Computed values

C on O's site with added H near the interface of amorphous HfO2 on amorphous InGa3Zn2O8, 0.1 Å into the amorphous HfO2 from interface 1 by DFT-HSE06 (remark: one site in one model; this method missed its lab check) -> Fermi contact term of the C-13 hyperfine interaction on the highest-spin-density atom, charge state 0 105.7 MHz
Si dangling bond (backed by two C and one N) with Al substituted for the Si, near the interface of nitrided SiO2 on 4H-SiC(11-20), 0.7 Å deep in the 4H-SiC, measured from interface 2 by DFT-HSE06 (remark: one site in one model; this method missed its lab check) -> Fermi contact term of the C-13 hyperfine interaction on the highest-spin-density atom, charge state +1 96.8 MHz
vacancy on the Si site near the Al2O3-on-4H-SiC(0001) interface, 5.9 Å into 4H-SiC from interface 1 (Si face, (0001), 4H-SiC/Al2O3), site bonded to 4 C by DFT-HSE06 (remark: one site in one model; the defect moves or rebonds away from this site; this method missed its lab check) -> Fermi contact term of the C-13 hyperfine interaction on the highest-spin-density atom, charge state +1 119.4 MHz
C_O with added H near the a-HfO2/a-InGaZnO4 interface, depth in a-InGaZnO4 = 1.0 Å, relative to interface 2 by DFT-HSE06 (remark: one site in one model; this method missed its lab check) -> Fermi contact term of the C-13 hyperfine interaction on the highest-spin-density atom, charge state 0 73.1 MHz